DFT results

compound & symmetry & system & theory & remark & result \\
\hline
Ba3Al3N5 & P-1 & - & DFT (r2SCAN) & - & net magnetic moment μ 0.00 μ_B/atom \\
Hf2CuGe4(150) slab & Cmcm & - & DFT (LDA) & - & surface energy 1.81 J/m2 \\
V3Si2O8 & Pc & - & Boltzmann equation in r2SCAN+U & without scattering by spins & r2SCAN+U Boltzmann-transport phonon thermal conductivity anisotropy factor (highest/lowest direction) at T = 300 K 1.04; lattice thermal conductivity along the least conductive direction at 300 K (BTE, r2SCAN+U) 14.40 W/mK; mean phonon thermal conductivity κ_ph at 300 K calculated using r2SCAN with a Hubbard U correction 14.6 W/mK \\
TcNi2 & Immm & - & DFT (r2SCAN) & - & V/N 11.6 A^3/atom \\
Sr5TaN5 & Pbcm & - & DFT (r2SCAN) & - & incompressibility 80 GPa \\
CaNb2O6 & Pbcn & - & DFT (r2SCAN) & - & clamped-ion permittivity ε_∞ computed with the r2SCAN functional 4.37 \\
Cu2CdGeTeS3 & Cm & temperature: 600 & Boltzmann equation in r2SCAN & - & mean ratio of phonon line width to phonon frequency at 600 K (DFT-BTE, r2SCAN) 7.06 % \\
Hf2NbTe2 & I4/mmm & - & the bands' velocities (r2SCAN, with PBEsol's spin-orbit correction) & - & r²SCAN intraband plasma frequency with spin-orbit coupling correction, if any 3.40 eV \\